Calculated properties

compound & symmetry & case & functional & volume [Å³/atom] \\
\hline
tetragonal strontium manganese bismuth oxide Sr$_5$Mn$_2$BiO$_{10}$ & I4/mmm & - & PBE+U & 14.6 \\
cubic KP$_2$Sb & Fd$\bar{3}$m & - & SevenNet-l3i5 (machine-learned potential) & 42.9 \\
tetragonal Au$_3$In$_3$N$_2$Sb$_2$ & P4mm & at 1 GPa & DFT-PBEsol & 19.8 \\
SnPtS2Se2 & P2/m & - & rev-vdW-DF2 & 22.6 \\
monoclinic C$_2$MoReTe$_2$ & P2/m & - & DFT (LDA) & 17.0 \\
Fe11CuO16 & C2 & - & PBE+U & 11.3 \\
Zn2Fe3NiO8 & R-3m & - & PBE+U & 10.9 \\
tetragonal yttrium indium fluoride YInF$_6$ & P4/mmm & +0.75% biaxial strain in the (110) plane & DFT-PBEsol & 19.2 \\
hexagonal Sn-Au compound SnAu & P6$_3$/mmc & - & MACE-MPA-0 (machine-learned potential) & 28.5 \\
tetragonal BNT & P4mm & - & DFT-r2SCAN & 12.5 \\
orthorhombic indium aluminum arsenide InAl$_3$As$_4$ & Amm2 & -0.5% biaxial strain in the (010) plane & DFT-r2SCAN & 24.0 \\
monoclinic SSe$_3$Sn$_4$ & Pm & - & r²SCAN+rVV10 & 26.4 \\